Calculated properties

Cd3SnSe4 [I-42m], substitutional Ga on the Sn site, 1 out of 4 / r2SCAN+D3(BJ) / substitution energy E_sub: -0.27 eV
LaYAgCu [P4mm], substitutional Fe on the Cu site, 1 out of 8 / DFT-HSE06 (remark: doubtful: it includes the strain energy of another functional's geometry) / substitution energy E_sub: 2.16 eV
B3 ZnO, substitutional Ni on the Zn site, 1 out of 27 / DFT-PBEsol / substitution energy E_sub: 2.48 eV
Sc2Ga2AlN5 [R3m], substitutional Zr on the Sc site (site 2 of 2), 1 out of 8 / DFT-HSE06 / substitution energy E_sub: 1.59 eV
CaTaPd6 [P4/mmm], substitutional Cu on the Pd site (next to 4 Ca and 8 Pd), 1 out of 24 / DFT-PBEsol (remark: doubtful) / substitution energy E_sub: 0.65 eV
Mg3Cd2Zn3O8 [Cm], substitutional S on the O site (site 4 of 8), 1 out of 16 / DFT-HSE06 (remark: doubtful: it includes the strain energy of another functional's geometry) / substitution energy E_sub: 3.08 eV
Nb6RhAu [Pm-3], substitutional Cd on the Au site, 1 out of 4 / DFT-PBEsol / substitution energy E_sub: 1.06 eV
MgScCo4B4 [P4/mmm], substitutional Ag on the Mg site, 1 out of 4 / r2SCAN+rVV10 / substitution energy E_sub: 1.39 eV
D03 Fe3Ga [Fm-3m], substitutional Al on the Fe site (next to 8 Fe), 1 out of 24 / DFT-r2SCAN (remark: doubtful) / substitution energy E_sub: 0.28 eV
LiNbO3-type ZnGeO3 [R3c], substitutional Ta on the Ge site, 1 out of 8 / DFT-r2SCAN / substitution energy E_sub: -2.64 eV
LaTaN2O [Pmc21], substitutional Ca on the La site (8-fold site), 1 out of 8 / r2SCAN+D3(BJ) / substitution energy E_sub: 2.69 eV
TiAl3 [C2/m], substitutional Zr on the Ti site, 1 out of 9 / MACE-MPA-0 (machine-learned potential) / substitution energy E_sub: 0.13 eV